Computed values

A-lanthanum(III) oxide, point defect H_O, lattice site of multiplicity 1 and Wyckoff letter a, bonded to 6 La and 6 O, bond lengths averaging 2.94 Å by DD-RSH-CAM (remark: a lower state may be missing; a further charge may be stable; this method missed its lab check) => most positive stable charge state 1 e
clean Ru(0001) surface, reaction [C4H10O3P]H* + Ru(EtCp)2 → [C4H10O3P]Ru(EtCp)* + EtCpH (Ru(EtCp)2 = bis(ethylcyclopentadienyl)ruthenium) at a full inhibitor layer of butylphosphonic acid (bound by BuPO3H2 → PC4H10O3* + ½ H2; 5.7 per nm²), less one molecule per cell,, 1.57 nm² slab cell, gas phase at 10 Pa by transition-state theory on optB88-vdW//r2SCAN+rVV10 (remark: not checked against measurements; from a constrained structure, not a true saddle; the reference layer relaxed to a lower form; with estimated vibrations) => log10 of the forward rate constant from the adsorbed state (s⁻¹) at 250 °C -22.3
otherwise H-covered Si(001)-2×1 with unrebonded SB steps, reaction SiHCl3(g) → SiCl3* + H* (dissociative adsorption) at two neighbouring atoms of a step's edge (bare Si and bare Si), 4.73 nm² cell by transition-state theory on HSE06-D3(BJ)//r2SCAN+rVV10 (remark: r2SCAN+rVV10 missed its lab check on barriers; a spin crossing wasn't calculated; its electronic state is in doubt) => log10 of the rate coefficient in s⁻¹ for crossing the barrier out of the adsorbed state at 800 °C 10.5, log10 of the rate coefficient in s⁻¹ for crossing the barrier out of the adsorbed state at 1000 °C 10.8
alpha-Al2O3 (space group R-3c), N on O's site next to a vacancy of O, charge +2, spin 1/2, about C1 symmetry, nucleus: O with 4 Al at 1.86 to 2.03 Å, 2.5 Å from the atom with the most spin by r2SCAN on HSE06 geometries => ¹⁷O CQ 1.93 MHz, net spin within the atom's Voronoi cell 0.029 electrons